compound  space group  theory  total energy with respect to the P6322 structure [meV/atom]
alpha-cristobalite SiO2  P41212  SevenNet-l3i5 (machine-learned potential)  -1.80